Simulation summary

AlCa<sub>2</sub>GaLa<sub>2</sub>S<sub>8</sub> (No. 6)
functional: WC
remark: doubtful: it includes the strain energy of another functional's geometry
formation energy: -1.75 eV per atom

Hf<sub>2</sub>Te<sub>3</sub> (No. 11)
functional: DFT (LDA)
remark: doubtful: it includes the strain energy of another functional's geometry
formation energy: -0.77 eV per atom

BaAgGa3 (I4mm)
functional: hybrid DFT (HSE06)
remark: doubtful: it includes the strain energy of another functional's geometry
formation energy: -0.38 eV per atom

BeZnHg3Te5 (Pm)
functional: WC
remark: doubtful: it includes the strain energy of another functional's geometry
formation energy: -0.16 eV per atom